Computed values

Within r²SCAN+rVV10, an uncharged 180° domain wall in an NbOI2-type monolayer of NbOClI (Cl and I on alternate bridges, with the metals paired across Cl) (started between two pairs of chains, two walls per 4 cells) (remark: not checked against measurements; the wall may be at a saddle, and functionals differ widely) is found to have a DW energy E_DW (negative if the striped state is preferred) of 0.00 meV/Å, a w_DW from the steepest inter-row gradient of 4.3 Å and a ratio of the peak polar displacement between domain walls to that of the monodomain layer of 1.
Within r²SCAN+rVV10, an uncharged 180° domain wall in an SnS-type monolayer of Sn2SSe (Sn and S above, Sn and Se below) (started between two rows, two walls per 6 cells) (remark: not checked against measurements; the wall may be at a saddle, and functionals differ widely) is found to have a DW energy E_DW (negative if the striped state is preferred) of 54.99 meV/Å and a ratio of the peak polar displacement between domain walls to that of the monodomain layer of 0.98.
Within r²SCAN+rVV10, a neutral 180° wall between polar domains in SnS-structured monolayer PbGeSe2 (top Ge–Se, bottom Pb–Se) (started on a row with an upper metal, two walls per 6 cells) (remark: not checked against measurements; the wall may be at a saddle, and functionals differ widely) is found to have a DW energy E_DW (negative if the striped state is preferred) of 70.46 meV/Å and a ratio of the peak polar displacement between domain walls to that of the monodomain layer of 1.14.